First-principles data

| Formula | Space group | Case | Theory | Electron affinity [eV] |
|---|---|---|---|---|
| PbMgSSe | R3m | (11-20) surface, 4.0 Å film | optB88-vdW | 3.04 |